First-principles data

Task: estimate the r²SCAN+rVV10 result for HfSn2SSe5 (P3m1, #156).
Answer: hole mass (harmonic mean over directions) 0.549 m_e

Task: estimate the r²SCAN+SOC result for BaSrHfS4 (Cmmm) (+1% biaxial strain in the (001) plane) (remark: doubtful).
Answer: hole mass (harmonic mean over directions) 0.903 m_e

Task: estimate the rVV10 result for C2H12Ga2N2 (P21/c, #14) (under 2 GPa pressure) (remark: doubtful).
Answer: hole mass (harmonic mean over directions) 2.200 m_e

Q: What does LDA (VWN) give for ZrPt2S4Se2 (P3m1, #156) (remark: doubtful: the gap is so narrow that the bands may be inverted)?
A: The hole mass (harmonic mean over directions) is 1.071 m_e.

Q: What does HSE06+D3(BJ) give for C2H6Hg (P21/c, #14) (remark: doubtful)?
A: The hole mass (harmonic mean over directions) is 2.310 m_e.

Task: estimate the PBEsol result for ZnPb2Sn3Te5Se (Cm, #8).
Answer: hole mass (harmonic mean over directions) 0.191 m_e

Q: What does HSE06 give for C10H14O4Pt (P-1) (-1% biaxial strain in the (001) plane) (remark: doubtful)?
A: The hole mass (harmonic mean over directions) is 1.795 m_e.

Task: estimate the PBEsol result for Rb2TeAt6 (I4/m) (remark: doubtful).
Answer: hole mass (harmonic mean over directions) 0.740 m_e

Q: What does r²SCAN give for aluminium selenide (Al2Se3) (Pna21, #33) (uniaxial strain ε = +1.6% along [100])?
A: The hole mass (harmonic mean over directions) is 0.392 m_e, the energy relative to the unstrained cell is 1.502 meV/atom and the uniaxial stress, positive in tension is 1.393 GPa.

Q: What does r²SCAN give for BaSnZrTiO6 (P4mm, #99) (biaxially strained by -0.75% in the (001) plane)?
A: The hole mass (harmonic mean over directions) is 0.704 m_e, the energy relative to the unstrained cell is 0.791 meV/atom and the mean in-plane stress, positive in tension is -1.220 GPa.

Q: What does LDA give for C7H6FN3O4S2 (P1, #1) (remark: doubtful)?
A: The hole mass (harmonic mean over directions) is 5.289 m_e.

Q: What does SCAN+rVV10 give for PtSSe (P63mc, #186)?
A: The hole mass (harmonic mean over directions) is 1.153 m_e.

Task: estimate the WC result for BeMg3Se2Te2 (Pmm2) (remark: doubtful).
Answer: hole mass (harmonic mean over directions) 0.642 m_e

Q: What does r²SCAN give for Si3Ge5O16 (P1, #1) (under 1.5 GPa pressure)?
A: The hole mass (harmonic mean over directions) is 3.730 m_e.

Q: What does PBEsol+D3(BJ) give for CaB2O4 (I4/m)?
A: The hole mass (harmonic mean over directions) is 1.849 m_e.

Task: estimate the AM05 result for CsZn2I5 (C2, #5) (remark: doubtful).
Answer: hole mass (harmonic mean over directions) 1.236 m_e

Task: estimate the PBEsol+D3(BJ) result for C4H12F4O2Se2Sn2 (P-1, #2) (uniaxial strain ε = +2.4% along [100]) (remark: doubtful: the cell may not be fully relaxed).
Answer: hole mass (harmonic mean over directions) 2.474 m_e

Q: What does mBEEF give for KAlSiO4 (I-4, #82) (-1.5% biaxial strain in (001), no Poisson relaxation)?
A: The hole mass (harmonic mean over directions) is 2.627 m_e and the median energy of the optical transitions is 14.08 eV.

Q: What does r²SCAN give for LaSbO4 (I41/a) (remark: doubtful)?
A: The hole mass (harmonic mean over directions) is 4.013 m_e.

Task: estimate the r²SCAN+D3(BJ) result for C22H14N2O2S (C2/c, #15) (remark: doubtful).
Answer: hole mass (harmonic mean over directions) 7.445 m_e

Q: What does r²SCAN+D3(BJ) give for C20H12As4S4 (C2/c, #15)?
A: The hole mass (harmonic mean over directions) is 3.205 m_e, the shear modulus (Hill average) is 4.36 GPa, the Young's modulus (Hill average) is 11.32 GPa and the Poisson's ratio (Hill average) is 0.298.

Q: What does PBEsol give for Ga2Al3P5 (R3m, #160) (uniaxial strain ε = +3.6% along [11-20])?
A: The hole mass (harmonic mean over directions) is 0.285 m_e, the energy relative to the unstrained cell is 9.842 meV/atom and the uniaxial stress, positive in tension is 4.293 GPa.

Task: estimate the r²SCAN+D3(BJ) result for C8H6N2O2Se4 (P-1, #2) (biaxially strained by -0.8% in the (100) plane).
Answer: hole mass (harmonic mean over directions) 0.529 m_e, energy relative to the unstrained cell 0.106 meV/atom and mean in-plane stress, positive in tension -0.122 GPa

Q: What does rVV10 give for C16H4F6P2Se2 (P-1, #2)?
A: The hole mass (harmonic mean over directions) is 2.326 m_e, the shear modulus (Hill average) is 7.50 GPa, the Young's modulus (Hill average) is 19.51 GPa and the Poisson's ratio (Hill average) is 0.300.

Task: estimate the PBEsol result for CsRbNa2Cd2O4 (C2, #5) (biaxially strained by -2.4% in the (001) plane).
Answer: hole mass (harmonic mean over directions) 1.324 m_e, energy relative to the unstrained cell 5.309 meV/atom and mean in-plane stress, positive in tension -1.840 GPa

Q: What does r²SCAN+D3(BJ) give for C8H8Br4 (P21/c, #14) (biaxially strained by +1.5% in the (001) plane)?
A: The hole mass (harmonic mean over directions) is 1.579 m_e, the energy relative to the unstrained cell is 0.390 meV/atom and the mean in-plane stress, positive in tension is 0.297 GPa.

Task: estimate the r²SCAN result for Ca4MgCdP2As2 (Cm, #8) (+1% biaxial strain in (001), no Poisson relaxation).
Answer: hole mass (harmonic mean over directions) 1.179 m_e, energy relative to the unstrained cell 1.884 meV/atom and mean in-plane stress, positive in tension 1.316 GPa

Q: What does r²SCAN give for silicon dioxide (SiO2) (I4/m, #87) (fixed GeO2 cell) (remark: doubtful)?
A: The hole mass (harmonic mean over directions) is 4.321 m_e.

Task: estimate the PBEsol result for Rb2PbF2I4 (I4/mmm, #139) (remark: doubtful: the gap is so narrow that the bands may be inverted).
Answer: hole mass (harmonic mean over directions) 0.725 m_e

Q: What does r²SCAN give for CsKPdSe2 (Imm2)?
A: The hole mass (harmonic mean over directions) is 1.103 m_e.

Q: What does LDA give for carbon dioxide (CO2) (P42/mnm, #136) (under 2 GPa pressure) (remark: doubtful)?
A: The hole mass (harmonic mean over directions) is 2.391 m_e.

Q: What does BEEF-vdW give for skippenite (Bi2Se2Te) (R-3m) (+3.6% uniaxial strain along [0001])?
A: The hole mass (harmonic mean over directions) is 0.996 m_e, the median energy of the optical transitions is 2.361 eV, the energy relative to the unstrained cell is 1.270 meV/atom and the uniaxial stress, positive in tension is 0.358 GPa.